[PET-MAD-S 1.6 (machine-learned potential)] Cs3TlF4 in R3m, #160: shear modulus (Hill average) = 8.98 GPa, Young's modulus (Hill average) = 23.69 GPa, elastic constant C11 = 35.53 GPa, elastic constant C12 = 16.63 GPa, elastic constant C13 = 16.80 GPa, elastic constant C33 = 26.92 GPa
[LDA] Pd3Ni3CuAu2In3 in P-1, #2 (remark: doubtful: it includes the strain energy of another functional's geometry): formation energy = -0.24 eV per atom
[PBEsol] LaAgSb in P-6m2, #187: bulk modulus = 74 GPa
[OFR2] CaCu2Zn2 in I4/mmm, #139: formation energy = -0.15 eV per atom
[r²SCANh] antiperovskite Li3SeH: computed band gap = 4.90 eV
[LDA] Rb2AlH5 in P4/mmm: computed band gap = 1.92 eV
[r2SCAN] LaZnGa in Imm2, #44: density of states within about 0.4 eV of the Fermi level = 0.513 states/eV per atom, highest zone-centre vibration of the computed cell = 186.9 cm⁻¹
[PBEsol] Ta2Ti2MoP5 in P-6m2, #187: lowest optical phonon at the zone centre (negative if imaginary) = 82.93 cm⁻¹
[HSE06] LaAlSi in P-6m2, #187: formation energy = -0.77 eV per atom
[mBEEF] In2Al3P4Sb in R3m: hole mass (harmonic mean over directions) = 0.301 m_e
[MS0] Li2InGaTe4 in I-4, at 8 GPa: volume = 26.1 Å³ per atom
[rVV10] Mg2Y2Au2AgZn in P-4m2: density of states within about 0.2 eV of the Fermi level = 0.637 states/eV per atom